{"formula": "CuFe7C2", "sg": "P4/mmm", "xc": "DFT (LDA)", "theoretical density [g/cm3]": 7.993, "average nearest-neighbor distance [Å]": 1.985, "lattice parameter a [Å]": 5.192, "length of lattice vector c [Å]": 3.687, "average first-shell bond length around the Fe site [Å]": 2.376}
{"formula": "SiGe", "sg": "Imm2", "case": "-0.5% biaxial strain in the (010) plane", "xc": "PET-OMAD-S (machine-learned potential)", "mean atomic volume [Å^3/atom]": 21.1}